When Na3Tl2Br5 in C2/m is calculated with r2SCAN, the mean distance from Na to its 5 nearest neighbours is 2.936 Å.